Calculated properties

[G0W0@ωB97X-D3(BJ)//ωB97X-D3(BJ)] gaseous IrOBr4, name: tetrabromooxoiridium (remark: not checked against measurements): binding energy of occupied level 19, counted from the highest, with levels of like energy grouped = 16.5 eV, binding energy of occupied level 20, counted from the highest, with levels of like energy grouped = 16.8 eV, binding energy of occupied level 21, counted from the highest, with levels of like energy grouped = 23.7 eV, binding energy of occupied level 22, counted from the highest, with levels of like energy grouped = 25.2 eV, binding energy of occupied level 23, counted from the highest, with levels of like energy grouped = 30.2 eV, binding energy of occupied level 24, counted from the highest, with levels of like energy grouped = 31.3 eV